Simulation summary

Formula & Symmetry & System & Method & Work function Φ [eV] \\
\hline
SrGe & - & (001)-cut slab, about 10 Å thick & SCAN+rVV10 & 3.10 \\
Gd2B3C2 (010) surface & No. 65 & 13.6 Å film & PBEsol+SOC & 5.34 \\
NiBaSi & - & (001)-cut slab, about 8 Å thick (on the ordered crystal's own axes), with Ga for the outermost Si & GGA-PBEsol & 3.96 \\
AuRhFe2 (100) surface & No. 139 & 5.7 Å film & PBEsol+SOC & 4.89 \\
CoTiGe2 (100) surface & No. 129 & 3.7 Å film & DFT-LDA & 4.73 \\
Al3Cu (11-20) surface & No. 166 & 5.6 Å film & DFT-LDA & 4.19 \\
Pd3AsSe (100) surface & No. 12 & 15.3 Å film & r2SCAN meta-GGA & 4.84 \\
Ag2SbTe2Se (010) surface & No. 36 & 10.8 Å film & r2SCAN meta-GGA & 4.91 \\
Cu4Ag2Pt (11-20) surface & No. 160 & 4.1 Å film & rev-vdW-DF2 & 4.79 \\
Bi2Sn4P (10-11) surface & No. 166 & 7.4 Å film & r2SCAN+rVV10 & 4.22 \\
Sn2SrGe2 (10-11) surface & No. 164 & 10.6 Å film & HSE12s+SOC & 3.99 \\
Ag3Pt & - & (010)-cut slab, about 8 Å thick ({110} on the underlying cubic axes), with Au for the outermost Ag & r2SCAN meta-GGA & 5.06 \\
Nb2ZrC2 (100) surface & No. 71 & 8.1 Å film & r2SCAN+SOC & 3.37 \\
AlAgZr (11-20) surface & No. 194 & 9.1 Å film & r2SCAN+rVV10 & 4.43 \\
Al4Cu2Ti3 (110) surface & No. 12 & 11.2 Å film & HSE06 hybrid DFT & 3.96 \\
Ga4Co2Zr3 (110) surface & No. 12 & 14.9 Å film & r2SCAN+rVV10 & 4.06 \\